DFT results

- MoEr2O6 (C2/c, #15): r2SCAN mean atoms-in-molecules (AIM) charge on Er 2.24 e, mean atoms-in-molecules (AIM) charge on Mo 2.81 e, mean atoms-in-molecules (AIM) charge on O -1.21 e
- ZrAu8 (I4/mmm): r2SCAN (ρλ)_max (worst transport axis) 16.5 ×10⁻¹⁶ Ω m²
- Sn4AgCu3Ca2 (P-4m2, #115): r2SCAN Ca 3d contribution to N(E_F) in states per eV per Ca atom 0.28, Cu 3d contribution to N(E_F) in states per eV per Cu atom 0.11, Ag 4d contribution to N(E_F) in states per eV per Ag atom 0.085, Sn 5s contribution to N(E_F) in states per eV per Sn atom 0.064, Sn 5p contribution to N(E_F) in states per eV per Sn atom 0.50
- Al6Au12Ag (R-3, #148): r2SCAN Ag 4d PDOS per atom integrated over occupied states 9.9, E_F-referenced center of mass of the occupied Ag 4d partial DOS -4.32 eV, Au 5d PDOS per atom integrated over occupied states 9.7, E_F-referenced center of mass of the occupied Au 5d partial DOS -5.08 eV, Al 3p PDOS per atom integrated over occupied states 2.4, E_F-referenced center of mass of the occupied Al 3p partial DOS -4.45 eV
- Al3Cu2PtZr3 (P-62m, #189): r2SCAN density of states at the Fermi level 0.43 per eV per atom
- Pt8Rh2Cr (C2/m, #12): r2SCAN d ln μ/d ln V of the magnetic moment μ 3.85, bulk modulus 243 GPa
- YbMnGe (P-62m): r2SCAN Ge 4s PDOS per atom integrated over occupied states 1.3, E_F-referenced center of mass of the occupied Ge 4s partial DOS -8.79 eV, Ge 4p PDOS per atom integrated over occupied states 3.3, E_F-referenced center of mass of the occupied Ge 4p partial DOS -2.50 eV
- C3H13CaO11P (P21, #4): HSE06 calculated electronic band gap 6.69 eV
- BaLaCuS3 (Cmcm): HSE06 calculated electronic band gap 2.25 eV
- V8Ni2O15 (C2/c, #15): HSE06 calculated electronic band gap 0.92 eV
- Na3PmTb2Te6 (C2/m): r2SCAN+rVV10 shifted to the HSE06 gap RI (long-wavelength limit) 2.63, ε_inf 6.94, index of refraction n for 589 nm light 2.99, long-wavelength birefringence 0.177, birefringence at a wavelength of 589 nm 0.328, absorption threshold for vertical transitions at α = 1 μm⁻¹ 2.79 eV
- SnGaCu2La (P4/nmm, #129): r2SCAN density of states at the Fermi level 0.39 per eV per atom
- Al2LaB28 (P1, #1): r2SCAN elastic tensor component C11 457 GPa, elastic tensor component C12 53.7 GPa, elastic tensor component C13 72.6 GPa, elastic tensor component C22 472 GPa, elastic tensor component C23 55.4 GPa, elastic tensor component C33 470 GPa
- AlNi3Mg2 (P63/mmc, #194): r2SCAN Im ε_inter at ħω = 3 eV 10, Im ε_inter at ħω = 5 eV 6.3
- Pt4Ru5 (I4/mmm, #139): r2SCAN formation energy per atom -0.02 eV/atom
- In6Sr2Ba (P6/mmm, #191): r2SCAN bandwidth of hyperbolic dispersion 0.00 eV, mean interband ε″ (800–2500 nm) 16